Simulation summary

a shorted capacitor of tetragonal (P4mm) PbZr0.5Ti0.5O3 (001) between TiC(001) electrodes (16 cation planes thick, ending in (Zr,Ti)O2 below and PbO above, ordered alloy, rock-salt TiC strained to fit the film, abrupt single-domain model, polarized toward the top interface, planes counted from the interface that the polarization points away from) was studied in r²SCAN+rVV10 (remark: not checked against measurements; the electrode is strained by up to 7.7%), where its DOS at the Fermi level in cation layer 7 equals 5.7e-07 per eV per cation, its DOS at the Fermi level in cation layer 8 equals 3.5e-06 per eV per cation, its DOS at the Fermi level in cation layer 9 equals 1.2e-05 per eV per cation, its DOS at the Fermi level in cation layer 10 equals 6.2e-05 per eV per cation, its DOS at the Fermi level in cation layer 11 equals 0.00060 per eV per cation and its DOS at the Fermi level in cation layer 12 equals 0.0014 per eV per cation.
a short-circuited Ag(111)/Hf0.5Zr0.5O2(001)/Ag(111) capacitor with a polar Pca2_1 film (8 cation planes thick, ordered alloy, fcc Ag strained to fit the film, abrupt single-domain model, polarization counted from cubic fluorite, polarized from bottom to top, with one O moved from the film's outermost layer into the electrode at the bottom interface, one per 79 Å², neutral cell, planes counted from the interface that the polarization points away from) was studied in r²SCAN+rVV10 (remark: not checked against measurements), where its DOS at the Fermi level in cation layer 7 equals 0.0048 per eV per cation and its DOS at the Fermi level in cation layer 8 equals 0.094 per eV per cation.
Within r²SCAN+rVV10, a shorted capacitor of polar (Pca21) Hf0.5Zr0.5O2 (001) between RuAl(110) electrodes (8 cation planes thick, ordered alloy, CsCl-type RuAl strained to fit the film, abrupt single-domain model, polarization counted from cubic fluorite, with 1/2 H added for each outermost cation at its top interface, polarized toward the top interface, planes counted from the interface that the polarization points away from) (remark: not checked against measurements) is found to have a DOS at the Fermi level in cation layer 7 of 0.0048 per eV per cation and a DOS at the Fermi level in cation layer 8 of 0.080 per eV per cation.
a shorted capacitor of polar (Pca21) ZrO2 (001) between W(110) electrodes (8 cation planes thick, bcc W strained to fit the film, abrupt single-domain model, polarization counted from cubic fluorite, with 1 O added for each outermost cation at its top interface, polarized away from the top interface, planes counted from the interface that the polarization points away from) was studied in r²SCAN+rVV10 (remark: not checked against measurements), where its DOS at the Fermi level in cation layer 7 equals 0.0082 per eV per cation and its DOS at the Fermi level in cation layer 8 equals 0.20 per eV per cation.